{"formula": "Pca2₁ Hf0.5Zr0.5O2 with 12.5% Ti on the cation sites", "case": "(001) thin film under 0% biaxial strain, one quasirandom Hf14Zr14Ti4O64 supercell", "xc": "r2SCAN+rVV10", "Bader charge of Ti (average) [e]": 2.36, "Bader charge of Hf (average) [e]": 2.73, "Bader charge of Zr (average) [e]": 2.69, "Bader charge of O (average) [e]": -1.33}
{"formula": "TiSi (titanium monosilicide)", "sg": "Pnma", "xc": "r2SCAN meta-GGA", "mean Bader charge on titanium [e]": 1.23, "mean Bader charge on silicon [e]": -1.23}
{"formula": "Ti2AlC", "sg": "P63/mmc", "xc": "r2SCAN meta-GGA", "mean Bader charge on titanium [e]": 1.45, "mean Bader charge on aluminum [e]": -0.82, "mean Bader charge on carbon [e]": -2.07}
{"formula": "Ti:ZrO2 in the antipolar Pbca phase, 6.25 cation% Ti", "case": "lattice-matched to the polar phase's (111) plane under 0% biaxial strain, own minimum-energy orientation, cation disorder from a single Zr30Ti2O64 SQS", "xc": "r2SCAN+rVV10", "Bader charge of Ti (average) [e]": 2.36, "Bader charge of Zr (average) [e]": 2.69, "Bader charge of O (average) [e]": -1.33}